Simulation summary

HSE predicts that the lithium–scandium complex (Li_{Al}–Sc_{Al}) in w-AlN (charge +1, spin 3/2, about Cs symmetry, nucleus: N with 2 Al at 1.86 Å, 1 Li at 1.99 Å and 1 Sc at 2.03 Å, 3.28 Å from the atom with the most spin) has an isotropic ¹⁴N hfcc of 6.42 MHz, a ¹⁴N dipolar HFCC A_dip (A∥ = A_iso + 2A_dip) of 3.03 MHz, an e²Qq/h (¹⁴N) of 1.72 MHz, an EFG asymmetry parameter η of 0.78, a spin density integrated over the atom's Voronoi cell of 0.261 electrons and an integrated s spin density inside the atomic PAW sphere of 0.010 electrons.